Simulation summary

Task: estimate the r²SCAN + SOC result for tetragonal In₂Te₃ (I4₁md, No. 109).
Answer: ni at 900 K 2.9e+16 cm⁻³

Task: estimate the r²SCAN + SOC result for tetragonal TbCoSi₃ (I4mm, No. 107) (remark: The undoped crystal's own electrons and holes change the coefficient by 10 μV/K or more up to 10²¹ per cm³ at 300 K, up to 10²¹ at 600 K and up to 10²¹ at 900 K, and the second set's often at heavier doping and lower temperature too. Those values, of which some even have their sign reversed, hang on the overlap, and on giving electrons and holes the same relaxation time).
Answer: ni at 300 K 3.6e+21 cm⁻³, ni at 600 K 3.6e+21 cm⁻³ and ni at 900 K 3.7e+21 cm⁻³

Task: estimate the r²SCAN + SOC result for tetragonal MgGa₂Te₄ (I-4, No. 82).
Answer: ni at 900 K 7.9e+15 cm⁻³

Task: estimate the r²SCAN + SOC result for monoclinic In₂GeS₄ (C2/m, No. 12) (remark: The undoped crystal's own electrons and holes change the coefficient by 10 μV/K or more up to 10¹⁹ per cm³ at 900 K, and the second set's often at heavier doping and lower temperature too. Those values hang on the gap, and on giving electrons and holes the same relaxation time. r2SCAN usually makes a gap too narrow. HSE06 gives these bands a gap of 1.15 eV).
Answer: ni at 600 K 4.3e+16 cm⁻³ and ni at 900 K 1.1e+18 cm⁻³

Task: estimate the HSE06 + SOC result for hexagonal Sr₃SbN (P6₃/mmc, No. 194).
Answer: ni at 900 K 5.1e+15 cm⁻³

Task: estimate the r²SCAN + SOC result for Ti3SnO7 (P21/m).
Answer: ni at 900 K 3.6e+16 cm⁻³

Q: What does r²SCAN + SOC give for TaNiB2 (Pnma) (remark: The undoped crystal's own electrons and holes change the coefficient by 10 μV/K or more up to 10²¹ per cm³ at 300 K, up to 10²¹ at 600 K and up to 10²¹ at 900 K, and the second set's often at heavier doping and lower temperature too. Those values hang on the overlap, and on giving electrons and holes the same relaxation time. r2SCAN can close a real gap. HSE06 gives these bands no gap)?
A: The ni at 300 K is 2.8e+21 cm⁻³, the ni at 600 K is 2.9e+21 cm⁻³ and the ni at 900 K is 3.2e+21 cm⁻³.

Q: What does HSE06 + SOC give for cubic Li₂CdSn (F-43m, No. 216)?
A: The ni at 300 K is 7.9e+19 cm⁻³, the ni at 600 K is 1.1e+20 cm⁻³ and the ni at 900 K is 1.5e+20 cm⁻³.